Calculated properties

Calculations on trigonal Mg2Ag9Al4 (P-3m1) with r2SCAN yield an ε″ (interband, 0.5 eV) of 41, an ε″ (interband, 0.75 eV) of 19, an ε″ (interband, 1 eV) of 15, an ε″ (interband, 1.25 eV) of 14, an ε″ (interband, 1.5 eV) of 15 and an ε″ (interband, 2 eV) of 17. With r2SCAN, we obtain for hexagonal Sc3PdGa3Ge2 (P-62m) an ε″ (interband, 3 eV) of 17 and an ε″ (interband, 5 eV) of 9.8. Calculations on orthorhombic La2Au3Ge (Fmmm) with r2SCAN yield an ε″ (interband, 0.5 eV) of 58, an ε″ (interband, 0.75 eV) of 40, an ε″ (interband, 1 eV) of 41, an ε″ (interband, 1.25 eV) of 27, an ε″ (interband, 1.5 eV) of 21 and an ε″ (interband, 2 eV) of 13. Calculations on tetragonal Hf2In5 (P4/mbm) with r2SCAN yield an ε″ (interband, 0.5 eV) of 61, an ε″ (interband, 0.75 eV) of 40, an ε″ (interband, 1 eV) of 40, an ε″ (interband, 1.25 eV) of 31, an ε″ (interband, 1.5 eV) of 29 and an ε″ (interband, 2 eV) of 21. With r2SCAN, we obtain for tetragonal Pt3Zn2 (P4/mmm) an ε″ (interband, 0.5 eV) of 72, an ε″ (interband, 0.75 eV) of 61, an ε″ (interband, 1 eV) of 28, an ε″ (interband, 1.25 eV) of 20, an ε″ (interband, 1.5 eV) of 17 and an ε″ (interband, 2 eV) of 17. Calculations on orthorhombic BaCa2Au3 (Cmmm) with r2SCAN yield an ε″ (interband, 3 eV) of 7.7 and an ε″ (interband, 5 eV) of 5.6. Calculations on BaPd3Ga2 (P6/mmm) with r2SCAN yield an ε″ (interband, 0.5 eV) of 32, an ε″ (interband, 0.75 eV) of 29, an ε″ (interband, 1 eV) of 23, an ε″ (interband, 1.25 eV) of 20, an ε″ (interband, 1.5 eV) of 28 and an ε″ (interband, 2 eV) of 12. Calculations on tetragonal MoCoRu2 (P4/mmm) with r2SCAN yield an ε″ (interband, 3 eV) of 30 and an ε″ (interband, 5 eV) of 8.2. With r2SCAN, we obtain for monoclinic CoIr2Ge4 (C2/m) an ε″ (interband, 3 eV) of 15 and an ε″ (interband, 5 eV) of 13. With r2SCAN, we obtain for monoclinic Ca2Pt2InGe3 (Cm) an ε″ (interband, 3 eV) of 12 and an ε″ (interband, 5 eV) of 8.5. With r2SCAN, we obtain for monoclinic TiNb2Pd8 (C2/m) an ε″ (interband, 0.5 eV) of 80, an ε″ (interband, 0.75 eV) of 48, an ε″ (interband, 1 eV) of 40, an ε″ (interband, 1.25 eV) of 36, an ε″ (interband, 1.5 eV) of 31 and an ε″ (interband, 2 eV) of 31. Calculations on tetragonal WRhPt (I4mm) with r2SCAN yield an ε″ (interband, 0.5 eV) of 58, an ε″ (interband, 0.75 eV) of 66, an ε″ (interband, 1 eV) of 75, an ε″ (interband, 1.25 eV) of 54, an ε″ (interband, 1.5 eV) of 52 and an ε″ (interband, 2 eV) of 29. Calculations on cubic HfFe4Au (F-43m) with r2SCAN yield an ε″ (interband, 3 eV) of 13 and an ε″ (interband, 5 eV) of 9.9. With r2SCAN, we obtain for orthorhombic Mg2Zn3 (Cmce) an ε″ (interband, 0.5 eV) of 86, an ε″ (interband, 0.75 eV) of 75, an ε″ (interband, 1 eV) of 62, an ε″ (interband, 1.25 eV) of 59, an ε″ (interband, 1.5 eV) of 45 and an ε″ (interband, 2 eV) of 31. Calculations on La2Ni2Pd5In (P4/mbm) with r2SCAN yield an ε″ (interband, 0.5 eV) of 81, an ε″ (interband, 0.75 eV) of 43, an ε″ (interband, 1 eV) of 35, an ε″ (interband, 1.25 eV) of 28, an ε″ (interband, 1.5 eV) of 27 and an ε″ (interband, 2 eV) of 22. Calculations on BaAg2SnGe (P4/nmm) with r2SCAN yield an ε″ (interband, 0.5 eV) of 38, an ε″ (interband, 0.75 eV) of 28, an ε″ (interband, 1 eV) of 26, an ε″ (interband, 1.25 eV) of 19, an ε″ (interband, 1.5 eV) of 10 and an ε″ (interband, 2 eV) of 7.2. With r2SCAN, we obtain for tetragonal NbPd5Zn (P4/mmm) an ε″ (interband, 0.5 eV) of 6.1, an ε″ (interband, 0.75 eV) of 8.0, an ε″ (interband, 1 eV) of 15, an ε″ (interband, 1.25 eV) of 20, an ε″ (interband, 1.5 eV) of 27 and an ε″ (interband, 2 eV) of 46. Calculations on orthorhombic Sc6Rh5Ir (Cmmm) with r2SCAN yield an ε″ (interband, 3 eV) of 6.1 and an ε″ (interband, 5 eV) of 14. Calculations on orthorhombic Sr4Pd3Sn (Pmm2) with r2SCAN yield an ε″ (interband, 0.5 eV) of 40, an ε″ (interband, 0.75 eV) of 28, an ε″ (interband, 1 eV) of 17, an ε″ (interband, 1.25 eV) of 14, an ε″ (interband, 1.5 eV) of 14 and an ε″ (interband, 2 eV) of 11. Calculations on hexagonal HfV6Ge6 (P6/mmm) with r2SCAN yield an ε″ (interband, 0.5 eV) of 55, an ε″ (interband, 0.75 eV) of 54, an ε″ (interband, 1 eV) of 37, an ε″ (interband, 1.25 eV) of 34, an ε″ (interband, 1.5 eV) of 28 and an ε″ (interband, 2 eV) of 19. With r2SCAN, we obtain for tetragonal WNi2Cu (P4/mmm) an ε″ (interband, 3 eV) of 24 and an ε″ (interband, 5 eV) of 9.1. With r2SCAN, we obtain for orthorhombic SrCu6Al (Immm) an ε″ (interband, 3 eV) of 5.7 and an ε″ (interband, 5 eV) of 4.5. Calculations on NiPdCuSb (F-43m) with r2SCAN yield an ε″ (interband, 3 eV) of 11 and an ε″ (interband, 5 eV) of 5.5. Calculations on cubic NbNi4Pt (F-43m) with r2SCAN yield an ε″ (interband, 0.5 eV) of 71, an ε″ (interband, 0.75 eV) of 92, an ε″ (interband, 1 eV) of 74, an ε″ (interband, 1.25 eV) of 51, an ε″ (interband, 1.5 eV) of 45 and an ε″ (interband, 2 eV) of 32.